| crystal | space group | case | experimental value | theory | remark | result |
|---|---|---|---|---|---|---|
| Cu2Sb | P4/nmm | neutral Sb vacancy, 24-atom cell, Sb-rich | - | MACE-MPA-0 (machine-learned potential) | - | defect formation enthalpy ΔHf 1.40 eV |
| zinc titanium oxide (ZnTiO3) | Pna2_1, orthorhombic | (010) face, t_film = 10.2 Å | - | PBE+U | - | electron affinity 3.66 eV |
| lead tin sulfide (PbSnS2) | R-3m, rhombohedral | (10-10) face, t_film = 8.3 Å | - | GGA-PBEsol | - | electron affinity 4.17 eV |
| In2Al2AsSb3 | Pm, monoclinic | neutral aluminum monovacancy (site 1 of 4), relative to the pure elements, supercell of 32 atoms | - | r2SCAN+rVV10+SOC | doubtful: it includes the strain energy of another functional's geometry | defect formation enthalpy ΔHf 2.59 eV |
| ZrTaNbMo3C6 | Pm | - | - | GGA-PBEsol | - | DOS within ~0.4 eV of EF 0.418 states/eV per atom |
| TiAl intermetallic | P4/nmm, tetragonal | (100) face, t_film = 8.4 Å | - | r2SCAN+rVV10 | doubtful: it includes the strain energy of another functional's geometry | surface energy 1.78 J/m2 |
| SrCaPbTiO6 | I-4, tetragonal | - | - | HSE06 | - | computed VBM–CBM gap 3.17 eV |
| SiC | Pmm2, orthorhombic | carbon-site nitrogen (next to 4 C), +2.4% (010) epitaxial strain, dopant fraction 1/16 | - | GGA-PBE | - | lattice parameter a 2.970 Å; unit-cell parameter b 6.715 Å; unit cell dimension c 4.484 Å; mean dopant-site bond length (CN = 4) 1.800 Å; atomic volume change ΔΩ/Ω0 0.476 % |
| ThP | Pm-3m | - | - | GGA-PBEsol | - | Poisson's ratio from the Hill-averaged bulk and shear moduli 0.304; longitudinal sound velocity vl (polycrystalline) 4.269 km s⁻¹; transverse wave speed cT in a polycrystalline solid 2.266 km s⁻¹; Debye temperature (elastic) 270.9 K |
| rock-salt AgI | - | - | - | GGA-PBEsol | - | lattice parameter a 5.985 Å |
| rock-salt ScN | Fm-3m, cubic | nitrogen-site sulfur, 1 out of 16 | - | vdW-DF-cx | doubtful: it includes the strain energy of another functional's geometry | substitution energy 1.34 eV |
| SnGe3 | Fmm2 | neutral Sn-on-Ge antisite (next to 2 Ge and 2 Sn), 32-atom cell | - | r²SCAN | - | DOS within ~0.4 eV of EF 0.067 states/eV per atom |
| ordered Mg0.5Zn0.5O | R-3m, rhombohedral | - | Mg0.5Zn0.5O (alloy): band gap = 4.5 eV (film) | HSEsol | - | computed VBM–CBM gap 4.01 eV |
| ordered Si0.5Ge0.25Sn0.25 | R3m, rhombohedral | tin-site magnesium, 1 out of 7 | - | GGA-PBE | - | substitution energy 0.44 eV |
| B-type Y2O3 | - | (100) face, t_film = 4.5 Å | Y2O3 (monoclinic, C2/m): mean surface energy = 2.78 J/m² (surface enthalpy) | GGA-PBE | doubtful: it includes the strain energy of another functional's geometry | surface energy 1.24 J/m2 |
| CuPt-ordered In0.5Al0.5P | - | - | - | LDA | doubtful: it includes the strain energy of another functional's geometry | E_f -0.40 eV per atom |
| AgNiIn | I4mm | (100) surface, 7.9 Å film | - | r²SCAN | - | surface energy 1.19 J/m2 |
| ZrPtS2Se2 | Pm | - | - | LDA | doubtful: it includes the strain energy of another functional's geometry | E_f -0.90 eV per atom |
| indium gallium aluminum antimonide (InGaAlSb3) | Imm2, orthorhombic | (100) face, t_film = 6.6 Å | - | PET-OMAD-S (machine-learned potential) | - | surface energy 0.52 J/m2 |
| trigonal Te | - | (0001) face, t_film = 6.0 Å | - | LDA | - | surface energy 0.29 J/m2 |
| Si7Ge | Cm | Ga substituting for Ge, 1 in 4 | - | GGA-PBEsol | - | lattice parameter a 14.39 Å; unit-cell parameter b 3.848 Å; unit cell dimension c 6.663 Å; mean dopant-site bond length (CN = 4) 2.396 Å; atomic volume change ΔΩ/Ω0 0.072 % |
| ZnAl intermetallic | R-3m, rhombohedral | (11-20) face, t_film = 8.6 Å | - | PBE+D3 | - | work function φ 3.99 eV |
| tetragonal SrWO4 | - | - | - | GGA-PBEsol | - | atomic volume 14.4 Å³/atom |
| cadmium tin oxide (CdSn2O3) | C2/m, monoclinic | oxygen-site chlorine (next to 1 Cd and 3 Sn), 1 out of 18 | - | PBE+D3(BJ) | - | substitution energy 1.84 eV |